WC run on MnAl [P4/mmm] finished: density of electronic states g(E) within roughly 0.4 eV on either side of the Fermi level = 0.593 states/eV per atom, spin polarisation near the Fermi level = -38.78 %, highest spin moment of any atom = 2.270 μ_B; vs measured: MnAl (τ, P4/mmm): ordered moment 1.94 μB (for Mn)
r2SCAN meta-GGA run on hexagonal ScHfN2 [P63/mmc], oxygen replacing nitrogen (O_N), site fraction 1/16 finished: density of electronic states g(E) within roughly 0.4 eV on either side of the Fermi level = 0.282 states/eV per atom
HSE06 hybrid DFT run on hexagonal Sc2ZrS3 [P63/mmc], neutral native scandium interstitial (Sc_i), 36-atom supercell finished: density of electronic states g(E) within roughly 0.4 eV on either side of the Fermi level = 0.394 states/eV per atom
DFT (PBEsol) run on monoclinic Ir4Ni [C2/m], copper replacing iridium (Cu_Ir), site fraction 1/24 finished: density of electronic states g(E) within roughly 0.4 eV on either side of the Fermi level = 1.149 states/eV per atom
MS-B86bl run on tetragonal Ca2ScRh7P3 [I-4m2], titanium replacing calcium (Ti_Ca), site fraction 1/4 finished: density of electronic states g(E) within roughly 0.4 eV on either side of the Fermi level = 0.594 states/eV per atom
r2SCAN meta-GGA run on tetragonal SrPd2GaSi [P4/nmm] finished: density of electronic states g(E) within roughly 0.4 eV on either side of the Fermi level = 0.523 states/eV per atom
v2-sregTM run on cubic Y2PdAg [Fm-3m], lead replacing silver (Pb_Ag), 25% Pb doping finished: density of electronic states g(E) within roughly 0.4 eV on either side of the Fermi level = 0.751 states/eV per atom
TM run on Ni6CuAl5 [Immm], Fe substituting for Ni (next to 6 Al, 2 Cu and 6 Ni), 8.33% Fe finished: density of electronic states g(E) within roughly 0.4 eV on either side of the Fermi level = 0.537 states/eV per atom, spin polarisation near the Fermi level = -2.31 %, total magnetization of the cell = 1.704 μ_B, highest spin moment of any atom = 1.267 μ_B
r2SCAN meta-GGA run on orthorhombic Zr5Al2Sn [Fmmm], neutral antisite tin on the zirconium sublattice (Sn_Zr) (14-fold site), 32-atom supercell finished: density of electronic states g(E) within roughly 0.4 eV on either side of the Fermi level = 0.949 states/eV per atom
optB88-vdW run on SrCaNb2O6 [I-42m], Bi substituting for Ca, 1 in 4 finished: density of electronic states g(E) within roughly 0.4 eV on either side of the Fermi level = 0.332 states/eV per atom
BEEF-vdW run on monoclinic Y6PtTe3S2 [C2/m], bromine replacing sulfur (Br_S), site fraction 1/8 finished: density of electronic states g(E) within roughly 0.4 eV on either side of the Fermi level = 0.471 states/eV per atom
BEEF-vdW run on cubic V6RhCo [Pm-3], neutral cobalt vacancy defect (Va_Co), 32-atom supercell finished: density of electronic states g(E) within roughly 0.4 eV on either side of the Fermi level = 1.147 states/eV per atom
DFT (PBEsol) run on trigonal Ni2In3 [P-3m1], yttrium replacing indium (Y_In) (6-fold site), 11.1% Y doping finished: density of electronic states g(E) within roughly 0.4 eV on either side of the Fermi level = 0.366 states/eV per atom
DFT (PBEsol) run on orthorhombic La2Pd4As3Te [C222], lead replacing arsenic (Pb_As) (5-fold site), site fraction 1/9 finished: density of electronic states g(E) within roughly 0.4 eV on either side of the Fermi level = 0.450 states/eV per atom
DFT (PBEsol) run on cubic Y2IrRh [Fm-3m], gold replacing iridium (Au_Ir), site fraction 1/8 finished: density of electronic states g(E) within roughly 0.4 eV on either side of the Fermi level = 0.432 states/eV per atom
r2SCAN meta-GGA run on V6RuPd [Pm-3], neutral Ru vacancy, 32-atom cell finished: density of electronic states g(E) within roughly 0.4 eV on either side of the Fermi level = 1.062 states/eV per atom
DFT (PBEsol) run on orthorhombic Y2Au3Al4Sn [C222] (remark: doubtful: it relaxed to a cell whose proportions differ from the given one's by over 8%) finished: density of electronic states g(E) within roughly 0.4 eV on either side of the Fermi level = 0.316 states/eV per atom
N12 run on monoclinic W3GaAl3Ge2 [C2] finished: density of electronic states g(E) within roughly 0.4 eV on either side of the Fermi level = 0.359 states/eV per atom
rSCAN run on trigonal Sc3Au2Cu [P-3m1] finished: density of electronic states g(E) within roughly 0.4 eV on either side of the Fermi level = 0.706 states/eV per atom
BEEF-vdW run on tetragonal Ag2CuSnTe4 [I-42m], neutral hydrogen interstitial defect (H_i), 32-atom supercell finished: density of electronic states g(E) within roughly 0.4 eV on either side of the Fermi level = 0.380 states/eV per atom
DFT (PBEsol) run on tetragonal Co4NiSi5 [P4/m] finished: density of electronic states g(E) within roughly 0.4 eV on either side of the Fermi level = 0.571 states/eV per atom, spin polarisation near the Fermi level = -3.46 %, highest spin moment of any atom = 0.140 μ_B
r2SCAN meta-GGA run on rhombohedral Pd5In [R32] finished: density of electronic states g(E) within roughly 0.4 eV on either side of the Fermi level = 0.905 states/eV per atom
r2SCAN meta-GGA run on hexagonal Zr5Sb3 [P63/mcm] finished: density of electronic states g(E) within roughly 0.4 eV on either side of the Fermi level = 0.804 states/eV per atom
DFT (PBEsol) run on Rh3Al2Pt22 [P1], far pair finished: density of electronic states g(E) within roughly 0.4 eV on either side of the Fermi level = 1.201 states/eV per atom